formula	method	remark	result
isolated NO molecule on a freestanding monolayer of hexagonal BN with a four-atom nanopore (one nitrogen atom and its three neighbors missing) whose 6 rim atoms are replaced by oxygen	HSE06-D3(BJ) on r²SCAN+rVV10 geometries	r2SCAN+rVV10 missed its lab check on the few such cases measured; partly strain, at r2SCAN+rVV10's lattice constant	energy relative to the free gas (at the transition state for passing through) 0.61 eV
one HF molecule on free-standing nanoporous graphene (one C6 ring removed, 6 edge atoms each passivated by one H)	RPBE-D3(0) on r²SCAN+rVV10 geometries	r2SCAN+rVV10 missed its lab check on the few such cases measured; partly strain, at r2SCAN+rVV10's lattice constant	energy relative to the free gas (at the transition state for passing through) 0.71 eV; barrier to pass through the sheet from its physisorption well 0.94 eV
single He atom on freestanding graphene with one C monovacancy	r²SCAN+rVV10	r2SCAN+rVV10 missed its lab check on the few such cases measured	energy relative to the free gas (at the transition state for passing through) 3.56 eV; adsorption energy (in its physisorption well, negative if bound) -0.013 eV
defect-free freestanding graphene with one Ne atom on it	rev-vdW-DF2 on r²SCAN+rVV10 geometries	r2SCAN+rVV10 missed its lab check on the few such cases measured; bonds of the sheet break open; partly strain, at r2SCAN+rVV10's lattice constant	energy relative to the free gas (at the transition state for passing through) 15.10 eV; barrier to pass through the sheet from its physisorption well 15.14 eV
one Ar atom on free-standing monolayer h-BN with a four-atom hole (one N and its three neighbours) whose 6 rim atoms each carry one H	rev-vdW-DF2 on r²SCAN+rVV10 geometries	r2SCAN+rVV10 missed its lab check on the few such cases measured; partly strain, at r2SCAN+rVV10's lattice constant	energy relative to the free gas (at the transition state for passing through) 1.67 eV; barrier to pass through the sheet from its physisorption well 1.78 eV
one Ar atom on free-standing graphene with a 21.8° tilt boundary of pentagons and heptagons	rev-vdW-DF2 on r²SCAN+rVV10 geometries	r2SCAN+rVV10 missed its lab check on the few such cases measured; bonds of the sheet break open; partly strain, at r2SCAN+rVV10's lattice constant	energy relative to the free gas (at the transition state for passing through) 14.55 eV; barrier to pass through the sheet from its physisorption well 14.65 eV
single O2 molecule on pristine unsupported hexagonal BL SiO2	HSE06-D3(BJ) on r²SCAN+rVV10 geometries	r2SCAN+rVV10 missed its lab check on the few such cases measured; partly strain, at r2SCAN+rVV10's lattice constant	energy relative to the free gas (at the transition state for passing through) 0.525 eV; barrier to pass through the sheet from its physisorption well 0.62 eV; barrier from its well within the opening to the highest point of its way through 0.48 eV
defect-free freestanding graphene with one Xe atom on it	RPBE-D3(0) on r²SCAN+rVV10 geometries	r2SCAN+rVV10 missed its lab check on the few such cases measured; bonds of the sheet break open; partly strain, at r2SCAN+rVV10's lattice constant	energy relative to the free gas (at the transition state for passing through) 19.05 eV; barrier to pass through the sheet from its physisorption well 19.20 eV